Calculations on an In atom (bonded to 6 O at 2.06 to 2.26 Å) in amorphous oxide of In and Ga in the atomic ratio 2:1 (defect-free, quenched sample 3) with r2SCAN with semicore states (remark: such values missed their lab check, which had only other elements; a learned potential made the glass) yield a ¹¹⁵In quadrupole coupling C_Q (eQV_zz/h) of -199 MHz.